First-principles data

According to ωB97X-D3(BJ), gaseous GaHI (name: hydridoiodogallium) has a vibrational zero-point energy of 0.160 eV.